At the r²SCAN level, Al6PtPd2 (No. 71) shows a 532 nm reflectivity contrast between light polarizations of 1 points.